First-principles data

Ni5CuGa2 [R-3m, No. 166] by r2SCAN → calculated energy band gap 0.00 eV
SrCo2SbO6 [P312, No. 149] by r2SCAN+U (remark: the magnetic order is undecided) → largest atomic magnetic moment 2.57 μ_B, saturation magnetization 0.26 T, energy gain of the FM state over the most stable alternative spin configuration 0.0 meV per magnetic atom
P2O2F4 [P-1, No. 2] by r2SCAN+D4 → magnetic moment per atom 0.00 μ_B/atom
MnGa2Sb2 [Ibam, No. 72] by r2SCAN+rVV10 → mass per unit volume 6.99 g/cm3, energy above the convex hull of competing phases 95 meV per atom, cohesive energy (E_coh) 3.15 eV/atom, Fermi-level density of states 0.18 per eV per atom
VIrSi [F-43m, No. 216] by r2SCAN+rVV10 → elastic shear modulus 89 GPa, Young modulus 236 GPa
Ca2BeWO6 [I4/m] by HSE06 → calculated smallest direct gap 4.41 eV, mass per unit volume 5.90 g/cm3, energy above the convex hull of competing phases 196 meV per atom
La4Tc3O12 [R-3, No. 148] by r2SCAN → mass per unit volume 7.15 g/cm3, energy above the convex hull of competing phases -5 meV per atom, cohesive energy (E_coh) 6.43 eV/atom
BaHfTe3 [Pnma, No. 62] by r2SCAN+rVV10 → mass per unit volume 6.98 g/cm3, energy above the convex hull of competing phases -2 meV per atom, cohesive energy (E_coh) 4.72 eV/atom
Sc(CN2)F [P2/m, No. 10] by r2SCAN → mass per unit volume 2.44 g/cm3, cohesive energy (E_coh) 6.17 eV/atom
EuNi2P4 [Fddd, No. 70] by r2SCAN+rVV10 → atomic volume 16.2 Å^3/atom
CoIrSe2Br4 [Fdd2, No. 43] by r2SCAN+rVV10 → mass per unit volume 6.34 g/cm3, cohesive energy (E_coh) 3.27 eV/atom
Co3Ti2O8 [Imm2, No. 44] by r2SCAN+rVV10 → magnetic moment per atom 0.00 μ_B/atom
LaNiAs [P63/mmc] by r2SCAN → E_form -1.18 eV/atom
ScNbO4 [C2/m, No. 12] by r2SCAN → atomic volume 13.7 Å^3/atom
TlBaSnSbTe5 [Cmc21, No. 36] by r2SCAN+rVV10 → magnetic moment per atom 0.00 μ_B/atom
Fe2Co5Al [I4/mmm] by r2SCAN → largest atomic magnetic moment 3.03 μ_B, saturation magnetization 1.84 T, magnitude of the spin polarization at the Fermi level 37 %, energy gain of the FM state over the most stable alternative spin configuration 152.7 meV per magnetic atom